DFT results

Calculations on BaSrO4 in C2/m (2 + 2 superlattice) with PBEsol yield a mean distance from Sr to its 8 nearest neighbours of 2.569 Å and a mean distance from Ba to its 8 nearest neighbours of 2.673 Å.